Computed values

crystal	space group	case	functional	remark	result
Rb<sub>2</sub>GeS<sub>3</sub>	C2/m	S antisite on the Ge site	HSE	-	charge-state transition level (2+/+) referenced to the VBM 0.31 eV; charge-state transition level (2+/+) under the CBM 3.08 eV; charge-state transition level (+/0) referenced to the VBM 0.48 eV; charge-state transition level (+/0) under the CBM 2.91 eV; charge-state transition level (0/-) referenced to the VBM 2.43 eV; charge-state transition level (0/-) under the CBM 0.96 eV
4H-SiC	P6<sub>3</sub>mc	B-Mg pair (B<sub>Si</sub>–Mg<sub>Si</sub>)	r²SCAN	B_Si–Mg_Si can rearrange into a lower defect	binding energy for B<sub>Si</sub>[-] + Mg<sub>Si</sub>[+] ⇌ (B<sub>Si</sub>-Mg<sub>Si</sub>)[0] (energy cost of separating the pair) 0.67 eV; binding energy for B<sub>Si</sub>[-] + Mg<sub>Si</sub>[0] ⇌ (B<sub>Si</sub>-Mg<sub>Si</sub>)[-] (energy cost of separating the pair) 0.32 eV; binding energy for B<sub>Si</sub>[-] + Mg<sub>Si</sub>[-] ⇌ (B<sub>Si</sub>-Mg<sub>Si</sub>)[2-] (energy cost of separating the pair) -0.03 eV; binding energy for B<sub>Si</sub>[-] + Mg<sub>Si</sub>[2-] ⇌ (B<sub>Si</sub>-Mg<sub>Si</sub>)[3-] (energy cost of separating the pair) -0.90 eV
BaSr<sub>2</sub>AlO<sub>4</sub>F	I4/mcm	substitutional Mg impurity at the Al site	r2SCAN with HSE06 band edges	further charges may be stable	number of unpaired spins in charge state 0 1; number of unpaired spins in charge state -1 0.00
Y3O4Br	Cmcm	F on O's site, site 4c at 0 0.57 0.25	r2SCAN with HSE06 band edges	further charges may be stable	charge-state transition level (+/0) referenced to the VBM 5.21 eV; charge-state transition level (+/0) under the CBM 0.56 eV